As1 Ca1 (space group P6_3/mmc, #194), started as wurtzite by r2SCAN+D3(BJ) (remark: doubtful: it includes the strain energy of another functional's geometry) -> total-energy difference E − E_P-62m 581.0 meV per atom